First-principles data

Crystal & System & Functional & Remark & Result \\
\hline
rutile-phase TiO$_{2}$ with 3 substitutional Ge on the Ti sublattice per 8-formula-unit supercell & one quasi-random cell, stress-free, space group C2/m, the ideal rutile cell's axes a ≤ b, single domain at 0 K and fixed strain & DFT-PBEsol & the same calculation in r2SCAN+rVV10 missed its lab check; undoped rutile TiO2 comes out much too soft & smallest eigenvalue of the static dielectric tensor 41.8; middle eigenvalue of ε$_{static}$ 46.9; largest eigenvalue of the static dielectric tensor 77.2 \\
tetragonal (P42/nmc) HfO$_{2}$ co-doped with Al on 6.25% and Y on 6.25% of the cation sites, with compensating vacancies on 3.12% of the O sites & stress-free, one quasi-random Hf28Al2Y2O62 cell & DFT-HSE06 & not checked against measurements; the tetragonal cell is distorted, and is tetragonal only on average & smallest pseudocubic lattice constant 5.090 Å; length of the middle pseudocubic axis 5.095 Å; longest pseudocubic lattice constant 5.146 Å \\